At the rev-vdW-DF2 level, SiH3 adsorbed on Si-terminated tetragonal WSi2(112) (A = 1.24 nm²) shows a Φ(θ = 7.2 nm⁻²) of 4.87 eV, a layer-averaged Bader charge of the adsorbates at a surface density of 7.2 nm⁻² of -0.01 e, a Φ(θ = 9.6 nm⁻²) of 4.74 eV and a layer-averaged Bader charge of the adsorbates at a surface density of 9.6 nm⁻² of -0.08 e.

According to r²SCAN+rVV10, polar o-HfO2 (011) (bulk Pmn2_1, free-standing slab, 5 cation layers) (surfaces labeled by the direction of P in the as-cut film, nothing adsorbed, axes of the 3.4 × 5.1 × 3.8 Å cell) (remark: not checked against measurements; the film left that phase as it relaxed, and what it became depends on the search) has an average bond length d_avg of O coordinated to 2 metal atoms at the surface with negative polarization charge of 1.98 Å, an average Bader charge of 2-fold cation-coordinated oxygen at the negatively polarized surface of -1.22 e, an average bond length d_avg of O coordinated to 3 metal atoms at the surface with negative polarization charge of 2.13 Å, an average Bader charge of 3-fold cation-coordinated oxygen at the negatively polarized surface of -1.33 e, an average bond length d_avg of O coordinated to 4 metal atoms at the surface with negative polarization charge of 2.19 Å and an average Bader charge of 4-fold cation-coordinated oxygen at the negatively polarized surface of -1.35 e.